DFT results

[GGA-PBEsol] strontium palladium silver phosphide (Sr2PdAgP2) in P-6m2: frequency of the lowest Γ-point optical mode (negative values denote imaginary frequencies) = 75.46 cm^-1, phonon-limited basal-plane resistivity at 300 K = 11.32 micro-ohm cm, c-axis resistivity due to electron-phonon scattering at 300 K = 5178 micro-ohm cm, λ_ep = 0.224, mean free path of electrons at 300 K = 19.01 nm
[GGA-PBEsol] strontium copper oxide (Sr2CuO3) in Immm, -1.2% biaxial strain in the (001) plane: frequency of the lowest Γ-point optical mode (negative values denote imaginary frequencies) = 119.7 cm^-1
[GGA-PBEsol] Al3 As1 Ga1 N3 in Pm, +1.6% uniaxial strain along [100], other dimensions held: frequency of the lowest Γ-point optical mode (negative values denote imaginary frequencies) = 87.67 cm^-1
[GGA-PBEsol] As5 Ga7 Sb2 in I-4m2: frequency of the lowest Γ-point optical mode (negative values denote imaginary frequencies) = 40.57 cm^-1, mean κ_lat (T = 300 K) = 16.84 W/m·K, phonon thermal conductivity perpendicular to the c-axis at 300 K = 19.48 W/m·K, average lattice thermal conductivity of the isotopically pure crystal at 300 K = 17.10 W/m·K
[GGA-PBEsol] CdHgZn2Te4 in P-42m: frequency of the lowest Γ-point optical mode (negative values denote imaginary frequencies) = 27.66 cm^-1
[MACE-MPA-0 (machine-learned potential)] ZrRuFeSn in F-43m: frequency of the lowest Γ-point optical mode (negative values denote imaginary frequencies) = 186.3 cm^-1
[r²SCAN] Sr7CaP4 in R3m: frequency of the lowest Γ-point optical mode (negative values denote imaginary frequencies) = 67.02 cm^-1
[GGA-PBEsol] Sc5InN6 in Pmmm: frequency of the lowest Γ-point optical mode (negative values denote imaginary frequencies) = 111.3 cm^-1, mean κ_lat (T = 300 K) = 15.33 W/m·K, average lattice thermal conductivity of the isotopically pure crystal at 300 K = 15.34 W/m·K
[r²SCAN] lithium scandium tantalum oxide (LiSc2TaO6) in R3, +0.75% biaxial strain in the (0001) plane: frequency of the lowest Γ-point optical mode (negative values denote imaginary frequencies) = 159.9 cm^-1
[r²SCAN] Ta2O5 in Cmmm, +2.4% shear strain between [100] and [010]: frequency of the lowest Γ-point optical mode (negative values denote imaginary frequencies) = -31.25 cm^-1
[HSE] GeSi3 in P2/m, -1% biaxial strain in the (010) plane: frequency of the lowest Γ-point optical mode (negative values denote imaginary frequencies) = 81.62 cm^-1
[SevenNet-0 (machine-learned potential)] intermetallic ScMo2Al4 in I4/mmm: frequency of the lowest Γ-point optical mode (negative values denote imaginary frequencies) = 73.07 cm^-1